| Compound | Space group | Case | experimental value | Theory | Result |
|---|---|---|---|---|---|
| MgGa2Te4 | I-4 | - | - | HSEsol | average volume per atom 31.5 Å³ per atom |
| Zr4NiZn | P4/mmm | - | - | r2SCAN meta-GGA | modulus of elasticity in shear 46 GPa; Young's modulus 122 GPa |
| Mg2GaPN4 | Pmn2_1 | - | - | phonons at Γ and the response to a field (r2SCAN) | DC dielectric constant specified in the AMSET settings 8.7; effective polar phonon frequency in energy units 91 meV |
| Y3NiGa10 | Pmmm | - | - | r2SCAN meta-GGA | heat of formation -0.59 eV atom⁻¹ |
| PbGa2O4 | Ama2 | - | - | HSE06 with spin-orbit coupling, on the junction's k-mesh | computed SOC-included band gap of the junction's host crystal 4.52 eV |
| skutterudite Ge3Ir2Se3 | - | - | IrGe1.5Se1.5 (alloy, skutterudite-type, ordered anions, R-3): density 8.89 g/cm³ (298 K, X-ray density) | r2SCAN+rVV10 | crystallographic density Dx 8.82 g/cm^3; ΔE vs. competing phases -76 meV atom⁻¹; cohesive energy per atom 4.95 eV atom⁻¹ |
| CdBe3S4 | R3m | (11-20) surface | - | r2SCAN meta-GGA | IP 6.00 eV |
| AgRhS2 | R3m | - | - | r2SCAN+rVV10 | net spin moment 0.00 μ_B/atom |